Calculated properties

Q: What does r2SCAN+rVV10 give for the reaction Ru(dmbd)(CO)3 → RuC9H10O3(NH2)* (in which the surface's Si-N bond parts, with what it took from the surface in brackets; Ru(dmbd)(CO)3 = tricarbonyl(2,3-dimethylbutadiene)ruthenium) on amorphous Si3N4 with 4.3 NH2 and 4.3 NH per nm² (1.16 nm² cell) (remark: one patch of a glass that a learned potential made; the slab has a lower form)?
A: The dTS(O–Si) of the bond formed in the reaction is 2.18 Å, the dTS(C–N) of the bond formed in the reaction is 1.52 Å, the dTS(Si–N) of the bond cleaved in the reaction is 1.99 Å and the lower bound on the magnitude of the imaginary vibrational frequency at the transition state is 155 cm^-1.

Task: estimate the r2SCAN+rVV10 result for the reaction Ru(tmm)(CO)3 → RuC7H6O3(CH3)* (in which the surface's Si-C bond parts, with what it took from the surface in brackets; Ru(tmm)(CO)3 = tricarbonyl(trimethylenemethane)ruthenium) on a-SiO2 (4.1 Si-CH3/nm²) (1.45 nm² of surface per supercell) (remark: one patch of a glass that a learned potential made; the saddle may be that of another motion; the slab may have a lower form).
Answer: dTS(O–Si) of the bond formed in the reaction 3.04 Å, C-C separation at the saddle point (bond formed in the reaction) 1.57 Å, dTS(Si–C) of the bond cleaved in the reaction 2.31 Å and lower bound on the magnitude of the imaginary vibrational frequency at the transition state 80 cm^-1